Simulation summary

Calculations on hexagonal Rb4PCl (space group P-6m2) with PET-MAD-S 1.6 (machine-learned potential) yield a cell volume per atom of 36.0 Å^3/atom.